First-principles data

Compound  Space group  Theory  Remark  Result
Na<sub>3</sub>RuO<sub>3</sub>  Cmcm, #63  r2SCAN meta-GGA  -  D<sub>calc</sub> 3.59 g/cm^3; energy above the convex hull of competing phases 90 meV atom⁻¹; cohesive energy 3.93 eV/atom
TlBiCdTe3  Cmcm  r2SCAN+rVV10  -  bulk modulus 29 GPa
Co<sub>2</sub>Ni<sub>3</sub>Be  P4/mmm, #123  r2SCAN meta-GGA  the magnetic order is undecided  magnetization M 0.0 μ_B/atom
NaInBr<sub>2</sub>  Cmcm, #63  r2SCAN+rVV10  -  D<sub>calc</sub> 4.27 g/cm^3; energy above the convex hull of competing phases 27 meV atom⁻¹; cohesive energy 2.93 eV/atom